First-principles data

At the HSE06+D3 level, the lithium palladium chloride Li2PdCl6 in R-3, #148 shows an electronic permittivity of 3.93, a lowest optical vibration at Γ of 94 cm⁻¹ and a highest vibration at Γ, with the longitudinal shift of 389 cm⁻¹.